Calculated properties

r2SCAN meta-GGA run on Pb2Ta2O7 (space group #46), (1 0 1) surface plane finished: γ_surf = 0.87 J m-2
r2SCAN meta-GGA run on Fe3Co4B3 (space group #186), (10-10) surface plane finished: γ_surf = 2.58 J m-2
r2SCAN meta-GGA run on Mg2AsBr (space group #122), (1 1 2) surface plane finished: γ_surf = 0.45 J m-2
r²SCAN+rVV10 run on SbAs3Te6 (space group #11), (2 0 -5) surface plane finished: γ_surf = 0.21 J m-2